Simulation summary

(10-13) ruthenium grain boundary decorated with an interstitial C atom in void 1 and a substitutional S atom on the dilated lattice site; r2SCAN (our DFT code, on a learned potential's structure); specific resistance γ_R 0.6753 fΩ m²
Ga hop along O–Al–O (Al for Si⁴⁺, thick Si(001)/SiO2 interface, model C, around site 30, θ(Si–O–Si) = 162°, 138°); PET-MAD (a learned potential); hop reaction energy (E_FS − E_IS) -0.308 eV; migration barrier height ΔE_m 0.116 eV
B migration in charge state +1 along the Si⁰–Si²⁺–O path at the Si(001)/SiO2 interface (model A, entry 47, Si–Si bond length 2.36 Å, Si–O–Si bond angle 147°); DFT-HSE06; formation energy referenced to the atom in crystalline Si and the host in the same charge state 1.70 eV; hop reaction energy (E_FS − E_IS) -0.701 eV; migration barrier height ΔE_m 1.46 eV
S for Si in the film (site 2, with 5 Ti and 1 Si as neighbours) at a contact of amorphous Ti0.50Si0.50 on Si, wide sample 8; a tunnelling model on r2SCAN (VASP, relaxed, k points: 3); log₁₀ of the contact resistance-area product in Ω·cm² -9.13
elementary O diffusion step along Si⁰→Si²⁺→SiH2 (SiH2-for-O substitution) at a thick interface of SiO2 with (001)-oriented silicon (model F, entry 52, 2.33 Å Si–Si bond, 155° Si–O–Si angle) under an applied strain of +4.0%; PET-MAD (a learned potential); hop reaction energy (E_FS − E_IS) -0.186 eV; migration barrier height ΔE_m 1.86 eV
Σ7(123) GB of Mo containing two Mo vacancies (spacious site and tight site); LDA (SIESTA, unrelaxed, minimal basis); specific resistance γ_R 0.816 fΩ m²
Se_Si defect with 2 Ti and 3 Si in its coordination shell at site 1 in plane 1 of the Si/a-Ti0.50Si0.50 junction (wide sample 1); PET-MAD (a learned potential, unrelaxed); segregation energy E_seg from the bulk -2.24 eV
O/Cu(111); BEEF-vdW (Quantum ESPRESSO); adsorption energy of oxygen at a coverage of 1/4 ML -1.44 eV; energy of adsorption of additional oxygen from 1/4 up to 1/2 monolayer coverage -0.135 eV; change in work function at a coverage of 1/4 monolayer 1.04 eV
Σ5(210) grain boundary in copper with one carbon atom in interstitial position 1 and another replacing the host atom at the large-volume site; r2SCAN (our DFT code, on a learned potential's structure); specific resistance γ_R 1.104 fΩ m²
insertion of SiHI into the H3Si–Cl bond; CCSD(T) at the basis limit; binding energy of the pre-reaction complex 22.68 kJ/mol; activation barrier for insertion 15.53 kJ/mol; product energy relative to separated reactants -183.13 kJ/mol
O diffusion via the Si³⁺-GeH2-Si⁴⁺ path, with GeH2 on the O site, at a -2.4%-strained Si(111)/SiO2 interface (model A, across site 22, ∠Si-O-Si = 141°); PET-MAD (a learned potential); formation energy with the atom's chemical potential taken in crystalline Si -0.405 eV; hop reaction energy (E_FS − E_IS) -0.561 eV
B-for-Si substitution at plane 3, site 1 (4-fold coordinated by Si) in a-Zr0.50Si0.50-on-Si contact sample 3; r2SCAN (VASP, relaxed); segregation energy E_seg from the bulk -0.469 eV; ΔSBH for electrons 0.550 eV; change in volume relative to the undoped structure -11.2 Å³
Ga-for-Si substitution at plane 3, site 1 (4-fold coordinated by Si) in a-Zr0.50Si0.50-on-Si contact sample 3; DFT-r2SCAN; change in volume relative to the undoped structure -0.272 Å³; residual energy (dopant removed) 3e-05 eV; magnitude of the volume change remaining once the dopant is removed 0.039 Å³
Σ5(210) grain boundary of Rh doped interstitially with C at site 1; r2SCAN (VASP, on a learned potential's structure, coarse mesh); average segregation energy per defect -0.327 eV; γ_GB 1.10 J m⁻²
Ge hop at a rough Si(001)–SiO2 boundary (path Si²⁺-O-Si⁴⁺, across 15, θ(Si-O-Si) = 142°, strain ε = -3.0%); PET-MAD (a learned potential); hop reaction energy (E_FS − E_IS) 0.712 eV; migration barrier height ΔE_m 1.66 eV
B for Si in plane 3 (site 2, with 4 Si as neighbours) at a contact of amorphous Ti0.33Si0.67 on Si, sample 3; PET-MAD (a learned potential, unrelaxed); segregation energy E_seg from the bulk -0.000307 eV